DFT results

* TaWN2 (space group Cmc21, #36): r2SCAN intrinsic resistivity at 300 K 32.8 μΩ·cm